LDA predicts that the (0001) surface of SnGe [P-6m2] (14.1 Å film, hydrogen-capped) has an electron work function of 4.44 eV.